Computed values

rev-vdW-DF2 gives Sb in place of one N atom in the top plane of the TiN(100) surface (relaxed Sb position: off-site) (remark: this method missed its lab check on pure metals; reference state: run without spin, though it may be magnetic) a segregation energy (from the like site 4.3 Å deep, negative if this site is favored) of -9.75 eV. HSE06 on r²SCAN geometries gives iodine on a tellurium site at a coherent twin boundary (CTB) on (111) in zinc telluride (ZnTe) (F-43m, cubic) (rotation twin, q = +1) (remark: not checked against measurements) a segregation energy (on the site nearest the fault plane, negative if bound, from the side of the polar fault on which the guest's energy is lower) of -0.009 eV.